According to DFT (PBEsol), the (001) surface of CrO4U (P21/c) (5.3-Å-thick slab) (remark: doubtful) has a vacuum work function of 3.6 eV. At the HISS level, the (11-20) surface of Ti4AlC2S (P-6m2) (4.7 Å film) shows a vacuum work function of 3.9 eV. At the r2SCAN+D3(BJ)-ATM+SOC level, the (11-20) surface of BiTeY2 (R-3m) (6.6-Å-thick slab) shows a vacuum work function of 3.3 eV. At the rev-vdW-DF2 level, the (010) surface of Ca2In (Pnma) (5.3-Å-thick slab) shows a vacuum work function of 2.9 eV.